First-principles data

We ran rVV10 on Mo2VSe2Te4 (P3m1) (remark: doubtful: the moment doesn't fit the electron count, so bands are partly filled on this k-mesh) and found that its largest spin moment on one atom is 1.099 μB.
When Mg2MnPd3(10-10) surface (P-3m1) (7.6 Å film) is calculated with r²SCAN (remark: not the ground state; doubtful: the result may have an error that comes from the set-up or the analysis), the largest spin moment on one atom is 4.424 μB.